{"compound": "HfAuCu4", "space_group": "F-43m", "system": "Nb substituting for Hf, 1 in 4", "method": "PBEsol", "density of electronic states g(E) within roughly 0.4 eV on either side of the Fermi level [states/eV per atom]": 0.443}
{"compound": "titanium palladium germanide (TiPdGe)", "space_group": "P-6m2, #187", "method": "LDA", "remark": "doubtful: it includes the strain energy of another functional's geometry", "ΔEf [eV per atom]": -0.7}
{"compound": "intermetallic TaNb₃Fe₈", "space_group": "R3m, #160", "system": "Co_Fe (site 2 of 4), substituted fraction x = 1/32", "method": "SOGGA", "density of electronic states g(E) within roughly 0.4 eV on either side of the Fermi level [states/eV per atom]": 1.342, "near-EF spin polarization [%]": -9.42, "total spin magnetic moment of the cell [μB]": 42.02, "largest on-site spin moment [μB]": 1.602}
{"compound": "TiMoGe4", "space_group": "F222", "system": "(110) surface, 8.5 Å film", "method": "r2SCAN+SOC", "electron affinity χ [eV]": 4.2}
{"compound": "ThCrS3", "space_group": "Pnma", "system": "(001) surface, 8.8 Å film", "method": "PBEsol", "remark": "not the ground state", "density of electronic states g(E) within roughly 0.2 eV on either side of the Fermi level [states/eV per atom]": 0.333, "near-EF spin polarization [%]": -3.62, "largest on-site spin moment [μB]": 2.992}
{"compound": "CdS₂Te₃Zn₄", "space_group": "R3m, #160", "method": "PET-OMAD-S (machine-learned potential)", "remark": "without LO-TO splitting", "top zone-centre optical mode [cm⁻¹]": 317}
{"compound": "Hf2CN4", "space_group": "P-3m1", "system": "(10-11) surface, 11.3 Å film", "method": "r2SCAN+D3(BJ)-ATM", "calculated min. direct gap [eV]": 3.225}
{"compound": "intermetallic YSc₂Hf₃Ir₆", "space_group": "Immm, #71", "method": "HSE06", "volume [Å^3/atom]": 17}
{"compound": "palladium tin germanide (Pd₇SnGe₂)", "space_group": "I4/mmm, #139", "method": "HISS", "density of electronic states g(E) within roughly 0.2 eV on either side of the Fermi level [states/eV per atom]": 0.276}
{"compound": "Mg8Pt2Bi3", "space_group": "Cmmm", "system": "(100) surface, 13.4 Å film", "method": "PET-OMat-S (machine-learned potential)", "remark": "doubtful: the cell, or its vacuum, may be too small for this result", "surface energy [J/m²]": 0.5}
{"compound": "Pt2Se3Te", "space_group": "C2/m", "system": "sheet, 1 layer", "method": "r2SCAN+rVV10", "avg. NN distance rNN [Å]": 2.533, "vertical height h between the lowest and highest atoms [Å]": 3.212, "cell length a [Å]": 3.752, "unit cell dimension b [Å]": 12.97}
{"compound": "intermetallic Ag₂Cu₇Al₃(010) slab", "space_group": "Imm2, #44", "system": "t_film = 5.5 Å", "method": "PBEsol", "WF [eV]": 4.5}
{"compound": "RbPtO6I", "space_group": "P312", "system": "(11-20) surface, 7.8 Å film", "method": "TM", "remark": "doubtful: it includes the strain energy of another functional's geometry", "surface energy [J/m²]": 1.1}
{"compound": "niobium boride (Nb₃B₄)", "space_group": "C2/m, #12", "system": "vanadium dopant on a Nb site (7-fold site), substituted fraction x = 1/15", "method": "PBEsol", "substitutional energy [eV]": 0.2}
{"compound": "intermetallic YPtGa₄(110) slab", "space_group": "Cmcm, #63", "system": "t_film = 4.1 Å", "method": "HSE06", "remark": "doubtful", "density of electronic states g(E) within roughly 0.2 eV on either side of the Fermi level [states/eV per atom]": 0.372}
{"compound": "potassium gold cadmium selenide (KAuCdSe₂)", "space_group": "P-1, #2", "system": "neutral V_Se, supercell size: 30 atoms", "method": "PBEsol", "calculated max. energy gap near EF [eV]": 1.727, "calculated gap between the highest occupied and lowest unoccupied levels [eV]": 1.727}
{"compound": "yttrium ruthenium arsenide (YRu₆As₄)", "space_group": "P-6m2, #187", "system": "Si_As (9-fold site), substituted fraction x = 1/12", "method": "r2SCAN", "substitutional energy [eV]": -0.9}
{"compound": "calcium cadmium oxide (Ca₂CdO₃)", "space_group": "P-3m1, #164", "system": "(10-10) surface, t_film = 8.8 Å", "method": "HSE06", "calculated min. direct gap [eV]": 1.771}
{"compound": "intermetallic La₂ScAg(110) slab", "space_group": "P4mm, #99", "system": "t_film = 5.0 Å", "method": "r2SCAN", "surface energy [J/m²]": 0.8}
{"compound": "Ge₄HfO₈Sn", "space_group": "P2/m, #10", "system": "neutral V_Ge (site 2 of 2), 42-atom supercell, referenced to the pure elements", "method": "PBEsol", "remark": "doubtful", "E_form [eV]": 1.8}
{"compound": "strontium tungstate", "space_group": "C2/c, #15", "system": "In_W, substituted fraction x = 1/4", "method": "PBEsol", "remark": "doubtful: it relaxed to a cell whose proportions differ from the given one's by over 8%", "total spin magnetic moment of the cell [μB]": 3, "largest on-site spin moment [μB]": 0.598}
{"compound": "Ca2Co4Ge3P", "space_group": "P4mm", "system": "neutral Co vacancy (next to 4 Ge), 40-atom cell", "method": "r2SCAN+rVV10", "density of electronic states g(E) within roughly 0.4 eV on either side of the Fermi level [states/eV per atom]": 0.515, "near-EF spin polarization [%]": 13.45, "total spin magnetic moment of the cell [μB]": 3.519, "largest on-site spin moment [μB]": 0.655}
{"compound": "Ba2CN2Br2", "space_group": "C2/m", "system": "(010) surface, 9.2 Å film", "method": "HSEsol", "ionization potential (IP) [eV]": 5.5}
{"compound": "intermetallic AgCu₅Zn₄(110) slab", "space_group": "P4/mmm, #123", "system": "t_film = 6.2 Å", "method": "r2SCAN", "remark": "doubtful: the cells may differ in a second way, such as a distortion that only some of them made, so their differences needn't come from the stated change", "surface energy [J/m²]": 1.3}